With hybrid DFT (HSE06), we obtain for Sn2Ba2S3O3 [Fmmm, No. 69] (remark: doubtful) a density of states within about 0.4 eV of the Fermi level of 0.195 states/eV per atom. Calculations on Zn2RhIr2Y3Mg [Amm2, No. 38] with HISS yield a density of states within about 0.4 eV of the Fermi level of 0.399 states/eV per atom. Calculations on a P-for-S substitution (PS) (site 3 of 3) in SnTiS2Se2 [Cm, No. 8] (1 in 12) with mBEEF yield a density of states within about 0.4 eV of the Fermi level of 0.272 states/eV per atom. Calculations on Ni2ZrGe2 [I4/mmm] with r2SCAN+rVV10+SOC yield a density of states within about 0.4 eV of the Fermi level of 0.629 states/eV per atom. With DFT-PBEsol, we obtain for a neutral interstitial H atom (H_i) in In4Pd3Pt [R-3m, No. 166] (32-atom cell) a density of states within about 0.4 eV of the Fermi level of 0.344 states/eV per atom. With DFT (r2SCAN), we obtain for a neutral Ni vacancy (VNi) in AlNiIrY2 [Imm2, No. 44] (30-atom cell) a density of states within about 0.4 eV of the Fermi level of 0.700 states/eV per atom. With DFT-PBEsol, we obtain for Pd substituting for Ir in RuIr2Si2 [P-3m1] (1 in 12) a density of states within about 0.4 eV of the Fermi level of 0.527 states/eV per atom. With hybrid DFT (HSE06), we obtain for a Zn-for-Si substitution (ZnSi) in Ni2MoSi2 [P4/mbm, No. 127] (1 in 12) a density of states within about 0.4 eV of the Fermi level of 0.269 states/eV per atom. With rev-vdW-DF2, we obtain for InAl3Rh2Ir2Fe4Hf4 [Fmm2, No. 42] a density of states within about 0.4 eV of the Fermi level of 0.303 states/eV per atom. Calculations on a neutral Ba vacancy (VBa) (next to 10 Ba and 2 La) in LaBa8 [I4/mmm, No. 139] (27-atom cell) with DFT-PBEsol yield a density of states within about 0.4 eV of the Fermi level of 1.801 states/eV per atom. With v2-sregTM, we obtain for Ni3Co5Fe2 [P3m1, No. 156] a density of states within about 0.4 eV of the Fermi level of 1.058 states/eV per atom, a spin polarisation near the Fermi level of -56.24 % and a largest spin moment on one atom of 2.446 μB. With DFT (r2SCAN), we obtain for a Si-for-Ga substitution (SiGa) in GaZn3Ni3 [R-3m, No. 166] (1 in 4) a density of states within about 0.4 eV of the Fermi level of 0.436 states/eV per atom. Calculations on Ti3Se [Pm-3n, No. 223] with DFT (r2SCAN) yield a density of states within about 0.4 eV of the Fermi level of 1.235 states/eV per atom. With DFT (r2SCAN), we obtain for Co5Ta [Cmmm, No. 65] a density of states within about 0.4 eV of the Fermi level of 0.724 states/eV per atom, a spin polarisation near the Fermi level of -55.55 % and a largest spin moment on one atom of 1.746 μB. Calculations on a neutral interstitial H atom (H_i) in Zn4Ni3Pt [Pmmm, No. 47] (32-atom cell) with hybrid DFT (HSE06) yield a density of states within about 0.4 eV of the Fermi level of 0.222 states/eV per atom. With HISS, we obtain for Ga2PdY [Cmcm, No. 63] a density of states within about 0.4 eV of the Fermi level of 0.316 states/eV per atom. Calculations on a Pb-for-Al substitution (PbAl) (13-fold site) in Al16Pt7Ti6 [Fm-3m, No. 225] (1 in 16) with hybrid DFT (HSE06) yield a density of states within about 0.4 eV of the Fermi level of 0.223 states/eV per atom. Calculations on Hf substituting for Nb in a sheet of Nb3Br8 (1 in 9) with DFT (r2SCAN) (remark: doubtful: the average over energy may be far from the value at the Fermi level itself, and can even change the other way) yield a density of states within about 0.4 eV of the Fermi level of 0.222 states/eV per atom. With v2-sregTM, we obtain for a neutral Sb interstitial (Sb_i) in Sb3Se2 [R-3m, No. 166] (35-atom cell) a density of states within about 0.4 eV of the Fermi level of 0.360 states/eV per atom. With hybrid DFT (HSE06), we obtain for a Ru-for-Ir substitution (RuIr) in AlCuIrMg [F-43m, No. 216] (1 in 8) (remark: doubtful) a density of states within about 0.4 eV of the Fermi level of 0.284 states/eV per atom. Calculations on a Zn-for-As substitution (ZnAs) in AlMn4C2As [P-6m2, No. 187] (1 in 4) with DFT-PBEsol yield a density of states within about 0.4 eV of the Fermi level of 0.685 states/eV per atom, a spin polarisation near the Fermi level of -5.47 % and a largest spin moment on one atom of 1.747 μB. With r2SCAN+rVV10, we obtain for a neutral Al vacancy (VAl) (9-fold site) in Al5Co [I4/mcm, No. 140] (24-atom cell) a density of states within about 0.4 eV of the Fermi level of 0.330 states/eV per atom. Calculations on a neutral Zr vacancy (next to 1 B and 5 N) in Zr5BN4 [I4/m] (30-atom cell) with DFT (LDA) yield a density of states within about 0.4 eV of the Fermi level of 0.239 states/eV per atom. With vdW-DF2, we obtain for Ni3PtFe2V2 [I4mm, No. 107] a density of states within about 0.4 eV of the Fermi level of 0.976 states/eV per atom, a spin polarisation near the Fermi level of -7.37 % and a largest spin moment on one atom of 2.410 μB.